{"compound": "Al1 Ga1 Pt1 Sc4 Zn1", "space_group": "R3m, no. 160", "method": "MVS", "density of states N(E) averaged over approximately EF ± 0.2 eV [states/eV per atom]": 0.434}
{"compound": "Ba1 Cr1 Cu1 F6", "space_group": "C2, no. 5", "method": "DFT (PBEsol)", "strong-absorption onset (α = 10 μm⁻¹) [eV]": 6.037, "optical reflectivity at a wavelength of 589 nm [%]": 5.730, "index of refraction at 589 nm": 1.623, "extinction coefficient k at 589 nm": 0.078, "index of refraction at 193 nm": 2.077, "extinction coefficient k at 193 nm": 0.425}
{"compound": "Ca1 O10 Pb4 Sr1", "space_group": "P1, no. 1", "method": "HSE06 hybrid DFT", "volume [Å3/atom]": 15.0}
{"compound": "Sc1 Se4 Tl2 Y1", "space_group": "P1̄, no. 2", "system": "ordered P1̄ structure", "method": "HSE06 hybrid DFT", "remark": "doubtful: it includes the strain energy of another functional's geometry", "energy relative to the ordered P2/m structure [meV atom⁻¹]": -2.735}
{"compound": "Au7Ag2In2", "space_group": "C2/m", "system": "+1% uniaxial strain along [001]", "method": "DFT (PBEsol)", "volume [Å3/atom]": 18.7}
{"compound": "Ni7 V1", "space_group": "Fm3̄m, no. 225", "system": "+2% isotropic strain within the (001) plane", "method": "SCAN+rVV10", "magnetic moment per atom [μB per atom]": 0.30}
{"compound": "SrCu2SiS4", "space_group": "P-42c", "method": "DFT (PBEsol)", "remark": "doubtful", "electron band mass [m0]": 0.41}
{"compound": "S5 Ti1", "space_group": "Cmcm, no. 63", "method": "mTASK", "optical reflectivity at a wavelength of 589 nm [%]": 37.60, "index of refraction at 589 nm": 2.873, "extinction coefficient k at 589 nm": 1.849, "index of refraction at 193 nm": 1.466, "extinction coefficient k at 193 nm": 1.699}
{"compound": "Hf3WCo2Ge3", "space_group": "Amm2", "method": "HSE06 hybrid DFT", "ΔEf [eV per atom]": -0.46}
{"compound": "Al3 N2 Sb1", "space_group": "Immm, no. 71", "method": "DFT (PBEsol)", "lowest zone-centre optic mode frequency (negative when imaginary) [cm^-1]": -109.7}
{"compound": "Nb3 Pd4 Si4", "space_group": "Immm, no. 71", "system": "in the unit cell of Zr₃Pd₄Si₄", "method": "r2SCAN meta-GGA", "density of states N(E) averaged over approximately EF ± 0.4 eV [states/eV per atom]": 0.546}
{"compound": "GeTe2", "space_group": "Pa-3", "system": "on the lattice of PbTe2", "method": "DFT (PBEsol)", "compression modulus [GPa]": 13}
{"compound": "TeO2", "space_group": "Ima2", "method": "LAK", "calculated band gap [eV]": 3.34, "expt.": "TeO2 (amorphous): optical gap = 3.37 eV"}
{"compound": "Ag2 F5 O1 P1", "space_group": "Imm2, no. 44", "method": "r2SCAN meta-GGA", "electron band mass [m0]": 0.58}
{"compound": "In1 S2 Sc1", "space_group": "R3̄m, no. 166", "method": "SCAN+rVV10", "reciprocal of the direction-averaged inverse hole effective mass [m0]": 0.290}
{"compound": "Ca1 Ga1 Pb1 Pt2", "space_group": "P4/nmm, no. 129", "system": "-2.4% isotropic strain within the (001) plane", "method": "DFT (PBEsol)", "remark": "doubtful", "elastic strain energy [meV atom⁻¹]": 6.563}
{"compound": "Hf3Pd4Si4", "space_group": "Immm", "system": "on the lattice of Nb3Pd4Si4", "method": "r2SCAN meta-GGA", "mean nearest-neighbour (NN) spacing [angstrom]": 2.477, "average distance from the Hf site to its first coordination shell [angstrom]": 2.866}
{"compound": "Ag1 Al5 Cu2 Ni2", "space_group": "C2/m, no. 12", "method": "r2SCAN meta-GGA", "volume [Å3/atom]": 14.0}
{"compound": "LiGaS₂ (lithium thiogallate)", "space_group": "Amm2, no. 38", "method": "r2SCAN meta-GGA", "remark": "doubtful", "reciprocal of the direction-averaged inverse hole effective mass [m0]": 1.577}
{"compound": "ordered Ga₀.₄Sc₀.₆N", "space_group": "I4/mmm, no. 139", "method": "HSE06 hybrid DFT", "calculated Eg (direct) [eV]": 1.525}
{"compound": "Rb4AuI2Cl", "space_group": "P-1", "method": "HSE06 hybrid DFT", "energy relative to the ordered P2/m structure [meV atom⁻¹]": 4.731}
{"compound": "Co5 Mo1", "space_group": "Cmmm, no. 65", "method": "r2SCAN meta-GGA", "volume [Å3/atom]": 11.3}
{"compound": "KTlI2", "space_group": "R-3m", "method": "HSE06 hybrid DFT", "volume [Å3/atom]": 45.5}
{"compound": "F1 H1 O1 Sr1", "space_group": "P6₃mc, no. 186", "method": "r2SCAN meta-GGA", "remark": "doubtful: two programs disagree under PBEsol", "reciprocal of the direction-averaged inverse hole effective mass [m0]": 5.672}